DFT (r2SCAN) run on MoAs2 (C2/m), ε_biax = +1.6% in the (001) plane, all other strains zero (remark: without LO-TO splitting) finished: top zone-centre optical mode = 283 cm^-1
DFT (r2SCAN) run on VMo2AlC2 (P63/mmc) finished: formation energy = -0.36 eV per atom